Simulation summary

compound & symmetry & system & method & remark & mean lattice thermal conductivity at 300 K by the Boltzmann equation in a learned potential [W/(m K)] & lattice thermal conductivity in its best direction at 300 K by the Boltzmann equation in a learned potential [W/(m K)] & lattice thermal conductivity in its worst direction at 300 K by the Boltzmann equation in a learned potential [W/(m K)] & ratio of the best direction's lattice thermal conductivity to the worst's at 300 K by the Boltzmann equation in a learned potential & mean lattice thermal conductivity with one isotope of each element at 300 K by the Boltzmann equation in a learned potential [W/(m K)] & lattice thermal conductivity along a at 300 K by the Boltzmann equation in a learned potential [W/(m K)] \\
\hline
LuVGe & I4/mmm & temperature: 300 & Boltzmann equation in PET-OMat, on a structure that the potential relaxed and DFT didn't & without scattering by electrons or spins; metallic, and in good metals electrons carry most of the heat; the lattice part leaves out scattering by electrons, so may be too high & 5.76 & 6.37 & 4.55 & 1.40 & 5.83 & 6.37 \\